r2SCAN+rVV10, against HSE06's band edges predicts that a Ga-on-Sn substitution (Ga_Sn) in tetragonal ThSnS4 (I41/a, tetragonal) has a donor level below the CBM of 1.08 eV, an energy of the defect's acceptor level (E_VBM = 0) of 0.63 eV and a deepest defect energy level (above the VBM or below the CBM, whichever is closer) of 0.63 eV.

Our DFT code (r2SCAN) predicts that Mg-doped CuGaO2 (10^20.65 cm⁻³) grown at 1100 °C with an anion share of 0.8 and a Cu share of 1 (remark: in holes, at the solubility limit) has a log10 of the doping limit in cm⁻³ of 21.50.

PBEsol rigid separation gives NbN/HfO2(1.4 nm)/SiO2(0.7 nm) (cap plane: 1 Sc, O plane: 3 N, contact plane: 4 W, 2nd plane: 4 C) an interfacial separation energy of 7.64 J/m².

a learned potential, on slabs that it relaxed and DFT didn't gives CsZrNi2P2 (P-3m1) (face: (0 0 1)) an area-weighted surface energy of the Wulff shape (MLIP-relaxed slabs, no DFT relaxation) of 0.79 J/m², a Wulff area fraction of the main facet family from slabs relaxed with a machine-learning potential but not with DFT of 43 %, a flatness of the equilibrium crystal shape from slabs relaxed with a machine-learning potential rather than DFT of 1.79, an equilibrium crystal shape (ECS) elongation from MLFF-relaxed slabs without DFT relaxation of 1, a sphericity of the equilibrium crystal shape from slabs relaxed with a machine-learning potential rather than DFT of 0.87 and an A({001})/A_total in the Wulff construction (slabs relaxed by MLIP only, not DFT) of 43 %.

DFT-r2SCAN predicts that a monoclinic Ba2Pd2In(110) slab (C2/c, monoclinic) has a surface formation energy of 0.57 J/m².

G₀W₀@r2SCAN predicts that ScAlO3 perovskite (Pnma, orthorhombic) has a lowest direct QP gap from one-shot GW starting from r2SCAN of 7.82 eV and a direct QP gap minus fundamental QP gap (G_0W_0 from r2SCAN) of 0.15 eV.

r2SCAN+rVV10 predicts that cubic LiPt2Al (Fm-3m, cubic) has a calculated density of 13.40 g/cc, a ΔE vs. competing phases of 18 meV/atom, a cohesion energy of 5.37 eV atom⁻¹ and an electronic DOS g(E_F) of 0.48 per eV per atom.

Quantum ESPRESSO (PBE, charged gate) predicts that H|Si2|F with 14×10¹² holes per cm² has a V_g of -1.19 V and a capacitance equivalent thickness of 1.73 nm.

PBEsol Born-Oppenheimer dynamics with relativistic knock-on kinematics predicts that mercury ejected from its lattice site in GaP under an applied strain of −2.5% has an incident-electron energy threshold for knock-on damage of 436 keV.

DFT-PBE gives C15 LuRh2 a net magnetic moment μ of 0.00 μB per atom.

RPBE gives a tetragonal ErNi2Si2(103) slab (I4/mmm, tetragonal) (remark: on (103), nearest to Si) a dissociative adsorption barrier of gas-phase N2 (RPBE) of 1.21 eV, a ΔE‡(N2* dissociation, RPBE) of 1.47 eV, a DFT-RPBE transition state energy for dissociative chemisorption of N2 of 1.21 eV and a final-state energy E_FS for N2 dissociation (adjacent fragments, RPBE) of -0.24 eV.

r2SCAN+rVV10 gives ScPd (Pm-3m) a net magnetic moment μ of 0.00 μB per atom.

DFT-PBE predicts that orthorhombic BaAgGe (Immm, orthorhombic) has an enthalpy of formation of -0.43 eV atom⁻¹.

DFT-r2SCAN gives hexagonal NdTa3S6 (P6322, hexagonal) a mean atomic volume of 20.9 Å³/atom.

DFT-r2SCAN gives Nb3F7 (P-6) a calculated density of 4.55 g/cc, a ΔE vs. competing phases of 298 meV/atom and a cohesion energy of 5.21 eV atom⁻¹.

DFT-r2SCAN predicts that orthorhombic MoTcP (Pnma, orthorhombic) has an enthalpy of formation of -0.45 eV atom⁻¹.

DFT-r2SCAN predicts that polar o-HfO2 (+1 C, +1 Zr, −1 Hf, −2 O), q = +2, config. 65565a has an energy change from the start of -0.07 eV.

DFT-r2SCAN predicts that HfZrGe2 (P21/c) has a mean atomic volume of 18.5 Å³/atom.

r2SCAN+rVV10 predicts that orthorhombic La2TiSeS4 (Pnma, orthorhombic) has a mean atomic volume of 21.6 Å³/atom.

DFT-r2SCAN predicts that CsBi2F7 (Immm) has a net magnetic moment μ of 0.00 μB per atom.

DFT-r2SCAN predicts that cubic RbBaPt4 (F-43m, cubic) has an enthalpy of formation of -0.56 eV atom⁻¹.

B3LYP-D3(BJ) energies with OrbMol vibrations in transition-state theory and a hole-coating simulation predicts that BCl2(OCH2CF3), 150 °C has a log₁₀ θ (slower surface) of -4.90.

DFT-r2SCAN gives a LuMo6Se8 Chevrel phase(10-11) slab a surface formation energy of 0.43 J/m².

DFT-PBEsol gives 20 µm of 3C-BN, doped to 2.5e15 cm⁻³ an energy above the parent binary compounds of 0.0 meV/atom.